Calculated properties

With r2SCAN+rVV10, we obtain for a Zr atom (in C4H12N2Zr; bonded to 2 N, and to 4 O of the surface) of the adsorbed product of the step O-H* + O-Zr(NMe2)3* → (O)2Zr(NMe2)2* + HNMe2 (earlier: Zr(NMe2)4 binds at O-H and loses NMe2 as HNMe2) on hydroxylated monoclinic ZrO₂(1̄11) surface (4.5 bridging OH/nm²) (0.75 nm⁻² coverage) (remark: the product may have lower forms) a shortest bond length Zr-N of 2.07 Å, a longest bond length Zr-N of 2.24 Å, a shortest bond length Zr-O (to the surface) of 1.92 Å, a longest bond length Zr-O (to the surface) of 2.50 Å and a height above the adsorbate-free surface's top heavy atom of 0.7 Å.

Calculations on a Zr atom (in C9H17N2Zr; bonded to 2 N and 5 C, and to O of the surface) of the adsorbed product of the step O-H* + ZrCp(NMe2)3 → O-Zr(C5H5)(NMe2)2* + HNMe2 on amorphous Ta₂O₅ with 4.7 OH groups/nm² (0.79 nm⁻² coverage) with r2SCAN+rVV10 (remark: one small patch, and a learned potential made the glass; the surface is metastable, as it has a lower form; the product may have lower forms) yield a shortest bond length Zr-N of 2.01 Å, a longest bond length Zr-N of 2.05 Å, a shortest bond length Zr-C of 2.52 Å, a longest bond length Zr-C of 2.58 Å, a bond length Zr-O (to the surface) of 2.07 Å and a height above the adsorbate-free surface's top heavy atom of 1.2 Å.